According to DFT-r2SCAN, the (001) surface plane of RbSbTeO6 (Imma) has a surface energy σ of 1.17 J/m2.

At the DFT-r2SCAN level, the (210) surface plane of NiIrP (Pnma) (non-spin-polarized) shows a WF of 5.05 eV.

At the r2SCAN with independent particles and G0W0's gap, where absorption reaches 1 per μm level, Mg2CdTe3 (Cc) shows an E(α = 1 μm⁻¹) of 3.30 eV.

According to DFT-r2SCAN, tetragonal MoSi2 has an rms Fermi velocity of 6.36 10⁵ m/s, a plasma frequency for light polarized along a of 2.15 eV, a b-axis plasma frequency of 2.15 eV and a ħω_p,c of 2.64 eV.

At the G0W0 with spin-orbit coupling level, Ag2CdGeTe4 (I-4) shows a computed band gap Eg of 0.59 eV.

At the DFT-r2SCAN level, the (100) surface plane of CaIn2O4 (Fd-3m) shows a surface energy σ of 1.06 J/m2.

At the DFT-HSE06 level, CuZn2GaTe4 (I-42m) (temperature: 300) shows a lattice part of the thermal conductivity parallel to c at 300 K (Boltzmann transport theory, HSE06 hybrid DFT) of 10.98 W/(m·K).

At the DFT-r2SCAN level, Bi4Al7CrO18 (P2) shows a largest atomic magnetic moment of 2.38 μB, a volume magnetization μ0M of 0.00 T and a lowest energy among non-FM spin configurations, referenced to FM of -1 meV per magnetic atom.

At the DFT-r2SCAN level, Cu3PSe4 (Pmn21) shows a lattice thermal conductivity along the most conductive direction at 300 K (BTE, r2SCAN) of 3.43 W/(m·K).

At the ensemble Monte Carlo (on r2SCAN's valleys corrected by HSE06) level, Sr3Ga2O6 (I4/mmm) shows a Monte Carlo electron mobility along the field of 100 cm2/V·s, an average carrier energy for electrons under a 300 kV/cm applied field of 0.079 eV, an electron ⟨v⟩ over the first 50 nm travelled at F = 300 kV/cm of 1.31 10⁷ cm/s and an electron drift velocity under an applied field of 300 kV/cm of 1.35 10⁷ cm/s.

At the r2SCAN+U level, BaCu8Mg2V6O26 (Pm) shows a largest atomic magnetic moment of 0.66 μB, a volume magnetization μ0M of 0.00 T and a lowest energy among non-FM spin configurations, referenced to FM of -17 meV per magnetic atom.

According to DFT-r2SCAN, the (101) surface plane of Ca3Ga2Hf2SiO12 (I41/acd) (remark: may be polar) has a surface energy σ of 1.84 J/m2.

According to DFT-HSE06, Al11O15N (P1) has a mass density of 3.70 g/cm³ and an E_compound − E_competing phases of 51 meV atom⁻¹.

At the r2SCAN, for the best-conducting or the mean polarisation level, ZrTaSb (Pnma) (remark: above a zero of ε1 at 1.34 eV that is too damped to count) shows an energy ħω_pl of the lowest plasma resonance (highest-conductivity or mean polarisation) of 18.50 eV.

At the r2SCAN, from the optical spectrum level, TmIr3B2 (P6/mmm) shows a Drude plasma energy ħω_p of 4.41 eV.

At the DFT-HSE06 level, K2PdAs2 (Cmcm) shows a computed band gap Eg of 1.53 eV.

At the r2SCAN+rVV10 level, the (11-20) surface plane of CdIn4P4Se (R3m) shows a surface energy σ of 0.77 J/m2.

At the DFT-HSE06 level, Cu2HgSiSeS3 (Pmn21) shows a computed minimum direct energy gap of 1.50 eV, a mass density of 5.43 g/cm³ and an E_compound − E_competing phases of 23 meV atom⁻¹.

At the r2SCAN+rVV10 level, CdIn4P4S (R3m) shows a largest principal effective mass of holes of 20.13 m_0, a vertical energy spacing from the valence band edge to the next band below of 0.00 eV, a closest approach in energy of the top valence band to the next lower band around the VBM of 0.00 eV and an abs(Ev↑ − Ev↓) of 0.00 eV.

At the r2SCAN+U with independent particles and r2SCAN+U's gap level, Na5GdMo4O16 (I41/a) shows an Abbe coefficient of 20.0, a variation of the optical absorption onset with polarisation of 0.03 eV, an independent-particle electronic dielectric constant of 3.93, an absorption coefficient at 589 nm of 0.00 per μm and a theoretical maximum solar cell efficiency for a film 30 nm thick of 0.0 %.

At the DFT-r2SCAN level, La2Mo3O12 (C2/c) shows a lattice thermal conductivity along the most conductive direction at 300 K (BTE, r2SCAN) of 1.68 W/(m·K).

At the DFT-r2SCAN level, Y3ScO6 (R-3) shows an E_f of -3.87 eV per atom.

At the DFT-r2SCAN level, BaSn2P2 (R-3m) shows a mass density of 5.20 g/cm³, an E_compound − E_competing phases of 25 meV atom⁻¹ and a cohesive energy of 3.65 eV per atom.

At the HSE06+D3 level, C6H5ON2Cl (P21/c) shows a computed minimum direct energy gap of 5.01 eV, a mass density of 1.59 g/cm³ and an E_compound − E_competing phases of 270 meV atom⁻¹.

At the r2SCAN+rVV10 level, the (112) surface plane of Pb2Te3 (C2/c) shows a surface energy σ of 0.42 J/m2.

At the DFT-r2SCAN level, black phosphorus (P) shows a G of 18 GPa and an elastic modulus of 44 GPa. Measurements on it find a Young's modulus of 46 GPa (black phosphorus, suspended few-layer flakes 4-30 nm thick, in high vacuum, AFM nanoindentation). Measurements on P (plastic crystal phase) find a shear modulus of 1.8 GPa.

According to DFT-r2SCAN, Ce2Pt6Al (P-3m1) has an E_f of -1.11 eV per atom.

At the DFT-r2SCAN level, the (001) surface plane of ReAl (P4/nmm) shows a surface energy σ of 1.86 J/m2.

According to r2SCAN+rVV10, the (10-13) surface plane of ε-InSe (P-6m2) has a surface energy σ of 0.63 J/m2.

At the DFT-r2SCAN level, ZnTiF6 (R-3) shows a G of 29 GPa and an elastic modulus of 59 GPa.

According to DFT-r2SCAN, Pd5ZnP (P4/mmm) has an rms Fermi velocity of 6.65 10⁵ m/s, a plasma frequency for light polarized along a of 4.43 eV, a b-axis plasma frequency of 4.43 eV and a ħω_p,c of 5.20 eV.

At the r2SCAN+rVV10 level, NaSn4Te5 (Immm) shows an E_f of -0.41 eV per atom.